DFT results

We ran LDA on BaCaOSe (P63mc) and found that its lowest optical phonon at the zone centre (negative if imaginary) is 50.44 cm⁻¹.

We ran PBEsol on K3SH (Pm-3m) and found that its electron effective mass is 0.48 electron masses.

We ran WC on ordered Rb2S0.5Se0.5 (P4/mmm) (ε_biax = +1% in the (001) plane, all other strains zero) and found that its energy relative to the unstrained cell is 0.843 meV/atom and its mean in-plane stress, positive in tension is 0.371 GPa.

We ran HSE06+D3 on antimonselite (antimony triselenide) (under biaxial strain of -2% in the (100) plane) and found that its longest distance from Se to its first shell of neighbours is 2.761 Å and its strain normal to the (100) plane is 2.523 %.

When InKO2 (P63/mmc) is calculated with optPBE-vdW, the bulk modulus is 88 GPa.

We ran r²SCAN on WRuTiN3 (P-6) and found that its volume is 9.8 Å³ per atom.

We ran LDA on Ga2Ni8NbTi (P-1) (remark: doubtful: it includes the strain energy of another functional's geometry) and found that its formation energy is -0.35 eV per atom.

We ran HSE06 on ordered Mg0.5Zn0.5S0.75Se0.25 (P3m1) (-1% uniaxial strain parallel to [11-20]) and found that its volume is 22.1 Å³ per atom.